Simulation summary

WMo2S6, neutral sulfur vacancy (V_S) in a sheet, 36-atom supercell / r2SCAN+D3(BJ) / conduction band minimum below the vacuum level: 4.76 eV